TiCl3 (titanium(III) chloride) [R32, #155] by GGA-PBE -> magnetization M 0.00 μB/atom